According to harmonic transition-state theory on optB88-vdW//rev-vdW-DF2, the reaction Ru(hfac)2(CO)2* → Ru(hfac)2(CO)* + CO* on Ru(0001) precovered with 3.8 CO per nm² (1.59 nm² cell, hfac: hexafluoroacetylacetonate) (remark: the same calculation in rev-vdW-DF2 missed its lab check on clean surfaces' barriers; may be too fast, as any rise to the separated fragments isn't counted) has a log10 of the forward rate constant in s⁻¹ (200 °C) of 11.7, a log10 of the forward rate constant in s⁻¹ (300 °C) of 11.9 and a log10 of the forward rate constant in s⁻¹ (400 °C) of 12.1.
According to HSE06-D3(BJ)//r²SCAN+rVV10, the etch step (*C)2SiF2 + HF(g) → (*C)SiF3 + *CH (HF breaking the Si-C back bond; once the site has reacted with 1 HF) on hydrogen-terminated 4H-SiC(0001) with one Si-H bond per top-layer Si atom (simulation box with 0.98 nm² in-plane area) (remark: on the hexagonally stacked one of this polytype's two terraces; other bonds change too) has a calculated gap of the thin slab with its surface states (with the products adsorbed) of 3.42 eV.
According to r²SCAN with half a core hole, the O atom (of those within 4 Å) whose 1s level changes most at an O vacancy (charge +2) in amorphous In-Ga-Zn oxide (In:Ga:Zn = 3:2:1) (remark: such values missed their lab check; a learned potential made the glass; some sites aren't minima in HSE06; some sites include a lasting rearrangement of the glass) has an onset of the O K-edge absorption (where the cross-section reaches 0.25 Mb, with 1 eV broadening, calibrated to ZnO's measured peak, mean over the 3 sites where it's bonded to 3 In) of 530.75 eV, an onset of the O K-edge absorption (where the cross-section reaches 0.25 Mb, with 1 eV broadening, calibrated to ZnO's measured peak, mean over the 4 sites where it's bonded to 3 In and 1 Ga) of 531.78 eV, an onset of the O K-edge absorption (where the cross-section reaches 0.25 Mb, with 1 eV broadening, calibrated to ZnO's measured peak, mean over the 3 sites where it's bonded to 4 In) of 531.01 eV, an onset of the O K-edge absorption (where the cross-section reaches 0.25 Mb, with 1 eV broadening, calibrated to ZnO's measured peak, mean over the 3 sites where it's bonded to 1 In and 2 Ga) of 532.35 eV, an onset of the O K-edge absorption (where the cross-section reaches 0.25 Mb, with 1 eV broadening, calibrated to ZnO's measured peak, mean over the 5 sites where it's bonded to 1 In, 1 Ga and 1 Zn) of 531.85 eV and an onset of the O K-edge absorption (where the cross-section reaches 0.25 Mb, with 1 eV broadening, calibrated to ZnO's measured peak, mean over the 3 sites where it's bonded to 1 In, 1 Ga and 2 Zn) of 531.86 eV.
At the optB88-vdW//rev-vdW-DF2 level, the reaction Al(C2H5)3* → Al(C2H5)2* + C2H5* on Al-terminated θ-CuAl2(001) precovered with 2.2 Me-amd per nm² (1.83 nm² cell, Me-amd: N,N'-dimethylacetamidinate) (remark: the same calculation in rev-vdW-DF2 missed its lab check on clean surfaces' barriers; the layer has a lower arrangement that the search missed; the barrier may be too high, as the path starts above the reactants' lowest state; the saddle has no imaginary mode on a rigid slab; the layer rearranges into a higher form than its reference, and a lower one may exist; the clean surface's cell may differ in width) shows an energy of the transition state less that on the clean surface, both relative to the gas of 0.25 eV.
At the rev-vdW-DF2 level, adsorbed CH2CCH2 on Al-terminated NiAl(100) shows a shortest bond from adsorbate C to surface Al of 2.03 Å, a C-H bond length within the adsorbate of 1.10 Å and a C-C bond length within the adsorbate of 1.43 Å.
At the optB88-vdW//rev-vdW-DF2 level, the reaction cyclo[CH2CH2CHCHCH]* → CpH* + H* on Al/Cu-terminated η2-CuAl(001) (axes b < c < a) (remark: not checked against measurements) shows a reaction energy (each species adsorbed separately) of 0.15 eV.
At the HSE06 on r²SCAN geometries level, an In atom (bonded to 6 O at 2.16 to 2.21 Å) in a-In-Zn-O (cation ratio In:Zn = 1:1) (melt-quench model no. 6, without defects) (remark: such values missed their lab check, which had only other elements; a learned potential made the glass) shows a quadrupole coupling C_Q of ¹¹⁵In of 184 MHz.
At the CCSD(T)//ωB97X-D3(BJ) level, the gas-phase dissociative electron attachment e⁻ + Sc(NHMe)3 → Sc(NHMe)2 + NHMe⁻ (remark: not checked against measurements) shows a thermochemical threshold energy at 0 K of 3.65 eV.